Simulation summary

atomic chlorine incorporated interstitially just below the Si-terminated (10-12) facet of TaSi<sub>2</sub>, Cl coverage of 1.0 atoms/nm², most favorable site at most 2.15 Å beneath the surface by rev-vdW-DF2 (remark: this method missed its lab check on pure metals; a host atom moved far off its site; metastable, as a structure with a displaced host atom lies over 1 eV lower; reference state: a host atom moved far off its site) => energy relative to Cl on the surface 6.66 eV